{"formula": "ordered MgSe0.5S0.5", "sg": "Pna21, No. 33", "xc": "DD-r²SCANH with spin-orbit coupling", "DD-r2SCANH minimum direct gap minus fundamental gap [eV]": 0.00}
{"formula": "wurtzite beryllium telluride", "xc": "r²SCAN with the gap of HSE06, with independent particles", "highest principal refractive index n_max (λ → ∞)": 2.64, "effective single-oscillator energy [eV]": 6.2}
{"formula": "MnNb", "sg": "Pm-3m, No. 221", "case": "double counting: fixed, bands: r2scan, kelvin: 600, wavelength: 5000", "xc": "r²SCAN+DMFT at 600 K with a fixed double counting, paramagnetic, from the conductivity under 0.5 eV", "ħω_p (DMFT, σ(ω) integrated from 0 to 0.5 eV) [eV]": 4.95}
{"formula": "Pb7GeTe8", "sg": "Fm-3m, No. 225", "xc": "r²SCAN+rVV10", "min. optical phonon freq. [cm-1]": -72, "highest zone-centre vibrational frequency including the LO shift [cm-1]": 122}
{"formula": "VHfBiO6", "sg": "P21212, No. 18", "xc": "r2SCAN", "cell volume per atom [Å3/atom]": 13}
{"formula": "Ti4Hg3SrO12", "sg": "C2/m, No. 12", "xc": "G0W0 with the Bethe-Salpeter equation (from r²SCAN)", "lowest direct excitonic transition energy from G₀W₀ and the Bethe–Salpeter equation [eV]": 2.79, "calculated binding energy of the exciton associated with the optical gap [eV]": 0.47}
{"formula": "FeMn3Ge2", "sg": "Ibam, No. 72", "xc": "r2SCAN", "ρ_calc [g cm⁻³]": 6.95, "energy relative to the most stable decomposition products [meV/atom]": 8, "cohesive energy per atom [eV per atom]": 3.85, "D(E_F) [per eV per atom]": 0.70}
{"formula": "AlRe2Ti", "sg": "Fm-3m, No. 225", "xc": "PBEsol", "cell volume per atom [Å3/atom]": 14}